First-principles data

Formula & Case & Functional & Result \\
\hline
saddle point for the gas-phase W(CH3)3Cl3 + Al(CH3)3 → W(CH3)4Cl2 + Al(CH3)2Cl ligand-exchange reaction & singlet path & ωB97X-D3(BJ) & length of the forming Al–Cl bond 2.39 Å; MBO of the forming Al–Cl bond 0.43 \\
product complex for the gas-phase ligand-exchange reaction W(CH3)Cl4 + Al(CH3)3 → W(CH3)2Cl3 + Al(CH3)2Cl & doublet & ωB97X-D3(BJ) & Al–Cl distance (bond formed in the reaction) 2.29 Å; Mayer bond order of the new Al–Cl bond made by the reaction 0.64 \\
post-reaction complex of the gas-phase ligand exchange RhCl3 + Al(N(CH3)2)3 → Rh(N(CH3)2)Cl2 + Al(N(CH3)2)2Cl & singlet & ωB97X-D3(BJ) & Al–Cl distance (bond formed in the reaction) 2.12 Å; Mayer bond order of the new Al–Cl bond made by the reaction 1.14 \\
the product complex of the gas-phase ligand exchange Rh(CH3)Cl2 + Al(CH3)3 → Rh(CH3)2Cl + Al(CH3)2Cl & triplet & ωB97X-D3(BJ) & Al–Cl distance (bond formed in the reaction) 2.29 Å; Mayer bond order of the new Al–Cl bond made by the reaction 0.61 \\